First-principles data

Compound & Space group & System & Functional & Remark & Result \\
\hline
Li$_{2}$PNbS$_{6}$ & R3 & +2% [1$\bar{1}$00] uniaxial strain & PBE+D3(BJ) & doubtful & m$_{h}$* (harmonic average over directions) 1.307 m_e \\
TiSn$_{2}$Ba$_{3}$O$_{9}$ & P4/mmm & (100)-plane biaxial strain: +0.8% & r²SCAN & - & m$_{h}$* (harmonic average over directions) 1.798 m_e; strain energy 1.540 meV atom⁻¹; average in-plane stress (σ$_{xx}$ + σ$_{yy}$)/2 (tensile > 0) 2.563 GPa \\